A Cl atom (bonded to B; one of 3 alike) of intact adsorbed BCl3 on Si0.5Ge0.5(100), with OH on each dimer's Si and H on its Ge, on alternate sides of the row (coverage 0.82 per nm²) was studied in r²SCAN+rVV10 (remark: one random arrangement of the alloy), where its bond length Cl-B equals 1.84 Å and its height above the adsorbate-free surface's top heavy atom equals 0.3 Å.

Within r²SCAN+rVV10, a Cl atom (bonded to B; accepting 2 H bonds from N; one of 3 alike) of intact adsorbed BCl3 on (111) face of TiN with NH filling all positions of the missing next nitrogen layer (surface concentration Γ = 1.08 nm⁻²) (remark: an idealized termination) is found to have a bond length Cl-B of 1.90 Å, a shortest hydrogen-bond length from H to its acceptor (accepted from N) of 2.24 Å and a height above the adsorbate-free surface's top heavy atom of 2.7 Å.